First-principles data

hexagonal AuCu7 (P-6m2, #187) | PET-MAD-S 1.6 (machine-learned potential) | vt (polycrystal) 2.084 km/s | Debye temperature from elastic constants 301.7 K
orthorhombic KTl (Cmce, #64), V_Tl^{0} (10-fold site), 24-atom host supercell | HSE06 | calculated HOMO-LUMO energy gap ΔEHL 0.000 eV
trigonal LiLuTe2 (P-3m1, #164), (11-20) facet, 4.2 Å thick | LDA | electron affinity 4.25 eV
orthorhombic HfSiW (Pnma, #62), Ti_Hf, substituted fraction x = 1/8 | BEEF-vdW | average DOS within approximately ±0.4 eV of the Fermi level 0.414 states/eV per atom
α-Sn, (311) facet, 5.9-Å-thick slab passivated with hydrogen | r2SCAN | ionization potential 5.17 eV
CaNNiP, (100) slab, thickness ≈ 7 Å, indices referred to the ordered cell, Ba substituted for the outermost Ca | HSE06 (remark: doubtful: this k-mesh is coarse for a metal) | E_vac − EF 2.26 eV
monoclinic Ag3Pt (C2/m, #12), (010) facet, 7.1 Å thick | BEEF-vdW (remark: doubtful: it includes the strain energy of another functional's geometry) | specific surface energy 1.03 J/m²
orthorhombic ordered Cd0.875Zn0.125S (Amm2, #38), N_S (site 1 of 6), substituted fraction x = 1/16 | r2SCAN | lattice parameter along the a axis 4.042 Å | b 8.139 Å | lattice parameter c 23.21 Å | avg. dopant–NN distance (4 neighbors) 2.177 Å | volume change per atom -2.903 %
triclinic CdCl4CuH8O4 (P-1, #2), Cd_i^{0}, 36 atoms per supercell, pure elements as reference | r2SCAN (remark: doubtful: it includes the strain energy of another functional's geometry) | defect formation energy -0.80 eV
CaAg2Zn2 (I4/mmm), (100) surface, 6.3 Å film | r2SCAN+D3(BJ) (remark: doubtful: it includes the strain energy of another functional's geometry) | specific surface energy 1.11 J/m²
CsScS2 (R3m) | HSE06 | average electron effective mass 0.56 mₑ
rhombohedral Ga2MgPt2Zn2 (R-3m, #166) | BEEF-vdW (remark: doubtful: it includes the strain energy of another functional's geometry) | E_form -0.48 eV/atom